Calculated properties

| Compound | Space group | System | Theory | Remark | Defect formation energy [eV] |
|---|---|---|---|---|---|
| Co2PtSi6 | Immm, #71 | neutral Pt_i defect, 36-atom supercell, referenced to the pure elements | PBE | - | 0.5 |
| Ti3HfO8 | Pm, #6 | neutral Va_O defect (site 5 of 8), 24-atom supercell, referenced to the pure elements | SevenNet-0 (machine-learned potential) | - | 6.4 |
| GeSi3 | Pmn21, #31 | neutral Va_Ge defect, 32-atom supercell, Si-rich conditions | optB88-vdW | doubtful: it includes the strain energy of another functional's geometry | 3.4 |
| In2CTe | R3m, #160 | neutral Va_C defect, 28-atom supercell, referenced to the pure elements | MACE-MPA-0 (machine-learned potential) | - | -2.3 |
| Al3AsSb2 | Cm, #8 | neutral Va_Sb defect, 30-atom supercell, referenced to the pure elements | PBE | doubtful: it includes the strain energy of another functional's geometry | 3.1 |
| CeCo2Si2 | I4/mmm | neutral Ce vacancy, 25-atom cell, from the pure elements | RPBE | doubtful: it includes the strain energy of another functional's geometry | 3.7 |
| Ta4HfC5 | Immm, #71 | neutral Va_Ta defect (site 1 of 2), 30-atom supercell, referenced to the pure elements | PET-OMat-S (machine-learned potential) | - | 4.1 |
| SnGeSSe3 | P3m1 | neutral Ge interstitial, 24-atom cell, from the pure elements | revPBE+D3(BJ) | doubtful: it includes the strain energy of another functional's geometry | -0.4 |
| As2Te3 | C2/m, #12 | neutral As_Te defect (site 3 of 3), 30-atom supercell, Te-rich conditions | optB88-vdW | doubtful: it includes the strain energy of another functional's geometry | 0.3 |
| trechmannite (AgAsS2) | - | neutral Ag_i defect, 24-atom supercell, referenced to the pure elements | PBEsol | - | 0.9 |
| Ge2STe | Cm | neutral Te-on-S antisite (site 1 of 2), 32-atom cell, from the pure elements | TPSS | doubtful: it includes the strain energy of another functional's geometry | 0.7 |
| AlGaInSb3 | Imm2, #44 | neutral In_i defect, 30-atom supercell, referenced to the pure elements | PBEsol | doubtful | 1.5 |
| monoclinic TaLaO4 | - | neutral Va_O defect (site 3 of 4), 24-atom supercell, referenced to the pure elements | MACE-MPA-0+D3(BJ) (machine-learned potential) | - | 6.8 |
| Ga3ScO6 | P-3m1, #164 | neutral Va_O defect (next to 4 Ga), 30-atom supercell, referenced to the pure elements | PBE | - | 4.3 |
| chalcopyrite MgSiN2 | I-42d | neutral N vacancy, 32-atom cell, from the pure elements | PBE+D3 | doubtful: it includes the strain energy of another functional's geometry | 5.4 |
| AlIn3P3As | R3m, #160 | neutral Va_P defect, 32-atom supercell, referenced to the pure elements | PBE | - | 2.7 |
| Ti2ZrHfO8 | Pm, #6 | neutral Hf_Ti defect (site 1 of 2), 24-atom supercell, referenced to the pure elements | PBE | - | -0.9 |
| Bi2Sb2Se3Te3 | P-1, #2 | neutral Te_Bi defect, 30-atom supercell, referenced to the pure elements | BLYP+D3(BJ) | doubtful: it includes the strain energy of another functional's geometry | 1.4 |
| PbZnRh2Li4 | R3m, #160 | neutral Zn_Li defect (site 4 of 4), 32-atom supercell, referenced to the pure elements | LDA | doubtful: it includes the strain energy of another functional's geometry | -0.2 |
| Ge3Si | Cm, #8 | neutral Va_Ge defect (site 1 of 9), 36-atom supercell, Si-rich conditions | r2SCAN+rVV10 | doubtful: it includes the strain energy of another functional's geometry | 3.2 |
| Zn2MgO3 | P63mc, #186 | neutral Zn_Mg defect, 48-atom supercell, referenced to the pure elements | PET-OMat-S+D3(BJ) (machine-learned potential) | - | 2.5 |
| CdPbI4 | R-3m, #166 | neutral Va_Cd defect, 24-atom supercell, referenced to the pure elements | PBE+D3(BJ) | - | 3.4 |
| HgCdTe2 | P3m1, #156 | neutral Va_Te defect (next to 3 Cd and 1 Hg), 36-atom supercell, referenced to the pure elements | PBEsol | doubtful | 1.8 |
| Cd2NF | R-3m, #166 | neutral Va_F defect, 28-atom supercell, referenced to the pure elements | PBEsol | - | 4.0 |